Simulation summary

Crystal	Symmetry	System	Method	Remark	Result
wurtzite gallium nitride	P6_3mc, #186	point defect Pd_Ga, q = 0, S = 3/2, approximately C_3v symmetry	DD-PBE0 on HSE06 geometries	-	spin population summed over all Ga atoms 0.08 electrons; spin population summed over all N atoms 1.51 electrons; spin population summed over all Pd atoms 1.42 electrons
2H-aluminum nitride	-	Mg_Al–Zr_Al center, charge +1, spin 1/2, about Cs symmetry, nucleus: Mg with 4 N at 1.99 to 2.18 Å, part of the defect, 2.18 Å from the atom with the most spin	r2SCAN on HSE06 geometries	the isotropic part lacks core polarization	²⁵Mg Fermi contact term a_iso 6.25 MHz; ²⁵Mg axial hyperfine parameter b (A∥ = a + 2b) -1.91 MHz
Mg/TiN(111) (single adatom, 1 ML NH adsorbed at next-layer N sites)	-	adsorption only, no surface reaction	GGA-PBEsol	the same calculation in r2SCAN+rVV10 missed its lab check; an idealized termination	Eb = E_slab + E_atom − E_slab+atom 1.61 eV
t-Hf0.5Zr0.5O2 (101) slab in vacuum (P42/nmc, 5 cation layers)	-	Miller indices referred to a 3.6 × 3.6 × 5.2 Å cell, alternating Hf and Zr planes, 4 O replaced by NH per 45 Å² cell on each surface	r2SCAN+rVV10	not checked against measurements	in-plane surface stress τ in the direction of the 7.16 Å cell vector (positive in tension) 1.62 N/m; surface stress perpendicular to the 7.16 Å cell edge (tensile positive) 2.34 N/m; absolute shear surface stress along the 7.16 Å lattice vector 0.14 N/m
diamond cubic Si	Fd-3m	Ga on Si's site next to interstitial Ni, charge 0, spin 1/2, about Cs symmetry, nucleus: Si with 1 Ni at 2.33 Å, 3 Si at 2.34 to 2.37 Å and 1 Ga at 2.55 Å, 2.33 Å from the atom with the most spin, mean of 2 alike	PBEsol on HSE06 geometries	-	net unpaired spin inside the atomic Voronoi polyhedron 0.064 electrons
ZrO2(-111) (monoclinic, fluorinated surface, 18.0 F/nm²)	-	ligand transfer F* + In(CH3)3 → CH3* + InF(CH3)2, which hands CH3 to a top Zr atom (originally bonded to 5 F and 3 O), simulation cell with a 1.33 nm² cross-section parallel to the surface	HSE06-D3(BJ)//r2SCAN+rVV10	r2SCAN+rVV10 missed its lab check on barriers; a lower path may exist; the starting site has a lower form; the surface is metastable, as it has a lower form	Ea from the adsorbed state 0.47 eV; energy of the transition state relative to the isolated reactants -0.22 eV; activation energy of the reverse reaction, measured from the adsorbed products 0.18 eV
OH-terminated amorphous InGaZnO4 (6.9 OH nm⁻²)	-	Sn atom (in Br2HOSn; bonded to O and 2 Br, and to 3 O of the surface) of the adsorbed product of the step O-SnBr3* + H2O → O-SnBr2(OH)* + HBr (earlier: SnBr4 binds at O-H and loses Br as HBr), 0.86 nm⁻² coverage	r2SCAN ΔSCF on r2SCAN+rVV10 geometries	not checked against measurements; one small patch, and a learned potential made the glass; the surface is metastable, as it has a lower form; the product may have lower forms	Sn 3d5/2 binding energy shift relative to Sn bonded to 4 Br in gas-phase SnBr4 -2.69 eV; Sn 3d5/2 binding-energy shift excluding final-state relaxation, relative to Sn coordinated to 4 Br in gaseous SnBr4 -1.87 eV; final-state term of ΔBE(Sn 3d5/2) vs. gas-phase SnBr4 (reference Sn bonded to 4 Br) -0.82 eV
amorphous In-Ga-Zn oxide (In:Ga:Zn = 4:1:1)	-	O atom (bonded to 2 In, 1 Ga and 1 Zn; 3.11 Å from the defect) at an O vacancy (charge 0; the missing O was bonded to 2 In and 1 Ga; nearest metals Ga at 1.6 Å, In at 1.8 Å, In at 2.5 Å, In at 3.3 Å and In at 3.5 Å)	r2SCAN meta-GGA	not checked against measurements; a learned potential made the glass; with the core hole its sign may differ	initial-state O 1s core-level binding energy shift relative to the O average in the defect-free film -0.08 eV; initial-state chemical shift of the O 1s XPS binding energy from the same atom's defect-free value -0.15 eV
zinc-blende InP	F-43m	O on P's site next to Si on In's site, charge 0, Cs symmetry, local vibrational mode: the 3rd highest of 8	HSE06 at r2SCAN's lattice	-	harmonic mode frequency ω (64-site supercell, Brillouin zone sampled at one point) 405 cm^-1
H substituting for one Sc atom in the outermost atomic layer of Sc-terminated ScSi(010)	-	axes c < a < b, H sits at the side of the vacancy, whose formation is included	BEEF-vdW on rescaled rev-vdW-DF2 geometries	the same calculation in rev-vdW-DF2 missed its lab check on pure metals	substitution energy E_sub, H on Sc site, μ_H = ½ μ(H2, gas), μ_Sc = μ(bulk Sc) 2.09 eV; energy change on moving the impurity to this site from an equivalent site 4.8 Å below the surface -1.11 eV
amorphous 3:2:1 indium-gallium-zinc oxide	-	O atom (bonded to 3 In and 1 Ga; to 2 In and 1 Ga without the defect; 2.96 Å from the defect) at interstitial H (charge -1; as a hydroxyl; nearest metals Ga at 2.6 Å, Ga at 2.6 Å, In at 2.6 Å, Ga at 2.6 Å and In at 2.7 Å)	r2SCAN meta-GGA	such values missed their lab check; a learned potential made the glass; it may ionize in a larger cell; metals trap two of the electrons, and in HSE06 such forms are almost never as stable as charge +1	¹⁷O QCC (C_Q) 3.16 MHz; electric field gradient asymmetry parameter 0.48
[Mo(H2O)6]³⁺(aq) + C3H2O4²⁻(aq) ⇌ [Mo(C3H2O4)(H2O)4]⁺(aq) + 2 H2O	-	ligand, in any protonation state: malonate	PBE0-D3(BJ)/SMD//B3LYP-D4 with no outer waters	the same calculation in ωB97M-V/SMD missed its lab check; the method's mean absolute error on like measurements is 10.0 log units	base-10 logarithm of the binding constant K at 25 °C 25.2
hydroxylated hexagonal La2O3(0001), with 10.0 OH per nm²	-	Al atom (in CH3AlCl; bonded to C and Cl, and to 2 O of the surface) of the adsorbed product of the step O-H* + AlMe2Cl → O-AlMeCl* + CH4, coverage 0.83 per nm²	r2SCAN on r2SCAN+rVV10 geometries	one of several forms of this termination; the surface is metastable, as it has a lower form; the product may have lower forms; a little less sure, as it converged slowly	Q_Bader of Al (final state, incl. core-hole charge) 2.64 e; Bader electron gain ΔN of the adsorbate in response to core ionization (overestimates the transferred charge) 0.32
diffusion of the pair of substitutional C and a vacancy on Si sites along the Σ5 (310)[001] symmetric tilt grain boundary in fluorite CoSi2	-	-	RPBE	not checked against measurements; not relaxed in its magnetic state	segregation energy relative to the same defect in bulk CoSi2 (negative = favourable) -2.44 eV
cobalt (Co)	Fm-3m, #225	interstitial O paired with Ti substituting for Co, N = 108 sites, r = 3.96 Å, 1 common host neighbour, neighbours of O: 6 Co, moments aligned antiparallel	r2SCAN meta-GGA	-	shortest oxygen-cobalt distance 1.91 Å
zinc blende gallium arsenide	F-43m, #216	B_Ga–Ga_As center, charge -1, spin 1/2, about Cs symmetry, nucleus: Ga with 1 B at 2.12 Å and 3 Ga at 2.43 to 2.54 Å, part of the defect and with the most spin	DD-PBE0 on HSE06 geometries	-	net unpaired spin inside the atomic Voronoi polyhedron 0.200 electrons
diamond-cubic germanium	-	Bi_Ge–P_Ge center, at the measured lattice, charge +1, spin 1/2, about Cs symmetry, nucleus: Ge with 4 Ge at 2.44 to 2.45 Å, 5.95 Å from the atom with the most spin, mean of 2 alike	DD-PBE0 on HSE06 geometries	this charge is never the stable one	net unpaired spin inside the atomic Voronoi polyhedron 0.011 electrons
one Ar atom on free-standing graphene with a four-atom hole (one C and its three neighbours)	-	physisorbed configuration	RPBE-D3(0) on r2SCAN+rVV10 geometries	-	total magnetic moment 0.01 μB
one sulfur atom introduced into the amorphous TiSi structure	-	in one cell, at the highest saddle of the easiest endless path, with nearby atoms Ti 2.26, Si 2.29, Ti 2.33, Ti 2.39, Ti 2.51, Ti 2.83 Å away, without zero-point energy	PBEsol on rescaled r2SCAN geometries	not checked against measurements; a site's energy may be too low, if the glass itself settled; a most stable site has a host atom moved to another place, and a lower one may have been missed; for H in metallic glasses such barriers are mostly above the measured ones; a learned potential made the glass	diffusion barrier 2.84 eV
β-Si3N4(0001) terminated with 6.0 NH2/nm² and 6.0 NH/nm²	-	etch step (*N)2(*NH)SiF + HF(g) → (*N)2SiF2···*NH2 (HF adding across the Si-N back bond (to *NH), with a neighbouring group of the surface as the proton's relay), simulation cell with a 1.50 nm² cross-section parallel to the surface	HSE06-D3(BJ)//r2SCAN+rVV10	r2SCAN+rVV10 missed its lab check on barriers; a higher saddle may lie on the way; other bonds change too	Ea from the adsorbed state 1.40 eV; energy of the transition state relative to the isolated reactants 0.69 eV
gaseous PtHMe(cod)	-	name: (1,5-cyclooctadiene)hydrido(methyl)platinum	r2SCAN-D4//ωB97X-D3(BJ)	not checked against measurements; the ion is at best metastable; a dipole-bound anion wouldn't show in this basis	electron affinity (adiabatic) 0.01 eV
gaseous ZnMe2(NH3)	-	name: amminedimethylzinc	G0W0@ωB97X-D3(BJ)//ωB97X-D3(BJ)	not checked against measurements	ionisation energy of occupied level 8, counted from the highest, degenerate levels grouped 15.5 eV; ionisation energy of occupied level 9, counted from the highest, degenerate levels grouped 17.7 eV; ionisation energy of occupied level 10, counted from the highest, degenerate levels grouped 20.9 eV; ionisation energy of occupied level 11, counted from the highest, degenerate levels grouped 21.1 eV; ionisation energy of occupied level 12, counted from the highest, degenerate levels grouped 28.7 eV
amorphous oxide of In and Ga in the atomic ratio 1:2	-	In atom (with a share of the trapped electrons; neighbours O at 2.16, 2.23, 2.31, 2.31 and 2.51 Å; nearest metal Ga at 2.61 Å; 3.75 Å from the defect) at interstitial H (charge -1; as a hydroxyl; nearest metals Ga at 2.3 Å, In at 2.5 Å, In at 2.5 Å, In at 2.8 Å and Ga at 3.1 Å)	r2SCAN meta-GGA	such values missed their lab check, which had only other elements; a learned potential made the glass; metals trap two of the electrons, and in HSE06 such forms are almost never as stable as charge +1; includes a lasting rearrangement of the glass	C_Q(¹¹⁵In) -255 MHz; electric field gradient asymmetry parameter 0.85
O_i near the a-HfO2/a-InGaZnO4 interface	-	5.9 Å inside amorphous InGaZnO4 from interface 2, coordinated by 1 In, 1 O and 1 Zn in the 0 charge state and by 1 Ga, 1 In and 1 Zn in the -2 state	HSE06 hybrid DFT	one site in one model; a metastable level; its depth differs with its charge; this method missed its lab check; includes rebonding	Franck–Condon (vertical) transition level from charge -1 to -2, above Ev of a-InGaZnO4 3.20 eV; Franck-Condon shift in the final state of the -1 → -2 charge transition 1.80 eV; ΔQ = (Σ mi ΔR_i²)^½ between charge states -1 and -2 8.7 amu^½ Å
monoclinic hafnium oxide	P2_1/c, #14	C_O–La_Hf center, charge 0, spin 1/2, on the O site with 4 Hf at a mean 2.20 Å, about C1 symmetry, nucleus: Hf with 6 O at 2.00 to 2.35 Å and 1 C at 2.13 Å, 2.13 Å from the atom with the most spin	r2SCAN on HSE06 geometries	-	net unpaired spin inside the atomic Voronoi polyhedron 0.004 electrons
polar orthorhombic (Pca21) ZrO2 with Y on 12.5% of the cation sites and compensating vacancies on 3.12% of the O sites	-	(001) film at 0% biaxial strain, one quasi-random Zr28Y4O62 cell, single domain, axis 1 the long one and 3 along the polarization as counted from fluorite	GGA-PBEsol	not checked against measurements; a more distorted form of the stress-free polar phase is lower	e33 -0.97 C/m2; e31 -0.25 C/m2; e32 -1.13 C/m2; e15 0.02 C/m2; e24 0.81 C/m2
MnCl2 (10-14)	-	reaction Mn(acnac)2* → Mn vacancy + Mn(acnac)2(g) (acnac = 4-iminopent-2-en-2-olate) at a top Mn atom (originally bonded to 5 Cl), simulation cell with a 1.58 nm² cross-section parallel to the surface	rev-vdW-DF2//r2SCAN+rVV10	not checked against measurements; a structure isn't fully relaxed; another spin state is close in energy	etch product desorption energy 1.39 eV
reaction CH3OH* → CH3* + OH* on Ru(0001) precovered with 1.3 dmpd per nm²	-	1.59 nm² cell, dmpd: 2,4-dimethylpentadienyl	RPBE//rev-vdW-DF2	a structure isn't fully relaxed	activation energy from the adsorbed reactant 1.49 eV; reverse activation energy relative to the separately adsorbed products 1.94 eV; saddle-point energy with respect to the gaseous reactant 1.54 eV
β-Ga2O3	C2/m	Ca on Ga's site next to Cl on O's site, charge +2, spin 1, on the Ga site with 4 O at a mean 1.84 Å and the O site with 3 Ga at a mean 1.91 Å, about C1 symmetry, nucleus: Ga with 6 O at 1.90 to 2.20 Å, 2.0 Å from the atom with the most spin	DD-PBE0 on HSE06 geometries	-	⁶⁹Ga quadrupole coupling constant 18.7 MHz; net unpaired spin inside the atomic Voronoi polyhedron -0.007 electrons
interstitial H near the interface of nitrided SiO2 on 4H-SiC(11-20)	-	1.4 Å into the amorphous SiO2 from interface 1, bonded to 1 N at charge +1, bonded to 1 Si at charge -1	HISS	one site in one model; shallow levels aren't counted; its depth differs with its charge	trap charge state in equilibrium with EF at Ev of 4H-SiC 1 e; thermodynamically stable charge state with the Fermi level at the 4H-SiC CBM -1 e
gaseous Y(NEtMe)2	-	name: bis(ethylmethylamido)yttrium	ωB97M-V//ωB97X-D3(BJ)	not checked against measurements	adiabatic ionisation energy to the rearranged cation 4.77 eV
zinc blende Si0.5Ge0.5	F-43m, #216	point defect Au_Si, ordered alloy, ground-state structure in each charge state	HSE06 hybrid DFT	the spin is unsure; not checked against measurements	relaxation volume at charge +1, Fermi level at the top of the valence band 5.3 Å3; relaxation volume of the defect with charge +1, electron chemical potential at the CBM 2.5 Å3; minimum dE_f/dε over defect orientations for biaxial tensile strain in the (001) plane, q = +1, EF at the VBM -114 meV/%; largest (most positive) strain derivative of the formation energy among defect orientations, (001) biaxial tension, charge state +1, Fermi level at the valence band maximum 119 meV/%; lowest slope of formation energy vs. tensile strain among defect orientations, uniaxial stress along [110], charge +1, Fermi level at the valence band maximum -55 meV/%; formation energy change per unit tensile strain under [110] uniaxial stress, highest value over orientations, q = +1, EF at the valence band maximum 57 meV/%